| Compound | Space group | System | experimental value | Theory | Remark | Result |
|---|---|---|---|---|---|---|
| BaSeS3 | Pnma | temp. 600 K | - | r2SCAN+rVV10 | - | median free path (heat carriers) 8.8 nm; median speed (heat carriers) 2.0 km/s; median lifetime (heat carriers) 3.8 ps |
| C10H16O10Zn | P-1 | CB electrons | - | r2SCAN + SOC | - | Seebeck coefficient at 900 K (doping 1e+18 per cm³) -732 μV/K; Seebeck coefficient at 900 K (doping 1e+19 per cm³) -533 μV/K; Seebeck coefficient at 900 K (doping 1e+20 per cm³) -334 μV/K; Seebeck coefficient at 900 K (doping 1e+21 per cm³) -130 μV/K |
| SnGe2Si | I-42d | - | - | r²SCAN | - | highest phonon frequency 392 cm-1; mean phonon frequency 206 cm-1; Debye temperature of the mean phonon frequency 395 K; widest phonon gap 114 cm-1; zero point energy 38.3 meV/atom; isochoric specific heat at 298 K 0.309 J/(g K) |
| Ru3Sn7 | Im-3m | - | - | r²SCAN | - | mean phonon frequency (Ru) 171 cm-1; mean phonon frequency (Sn) 121 cm-1 |
| PbPdF4 | I4/mcm | - | density = 6.92 g/cm³ (KBrF4 type, X-ray) | r²SCAN | - | energy above hull 0.0 meV/atom; cohesive energy 3.73 eV/atom; density 6.90 g/cm³; formation energy with spin-orbit coupling -1.932 eV/atom |
| NaSnP | P63mc | - | - | r2SCAN+rVV10 | - | mean phonon frequency (Na) 134 cm-1; mean phonon frequency (Sn) 110 cm-1; mean phonon frequency (P) 254 cm-1 |
| Ag2InAlO4 | P-3m1 | - | - | r2SCAN + SOC | The undoped crystal's own electrons and holes change the coefficient by 10 μV/K or more up to 10¹⁸ per cm³ at 900 K, and the second set's often at heavier doping and lower temperature too. Those values hang on the gap, and on giving electrons and holes the same relaxation time. r2SCAN usually makes a gap too narrow. HSE06 gives these bands a gap of 2.03 eV | undoped conductivity over relaxation time (900 K) 0.017 ×10¹⁸ per Ω m s |
| Rb2Si2S5 | C2/c | - | - | r2SCAN+rVV10 | - | rms displacement at 298 K (S, a) 0.149 Å; rms displacement at 298 K (S, b) 0.148 Å; rms displacement at 298 K (S, c) 0.149 Å |